DFT results

When ordered ZnS0.8Se0.2 (space group R3m) is calculated with MACE-MPA-0 (machine-learned potential), the volume is 20.9 Å³/atom.
We ran r2SCAN+SOC on Cd4SnS5 (space group I4/mmm) and found that its formation energy is -0.66 eV/atom.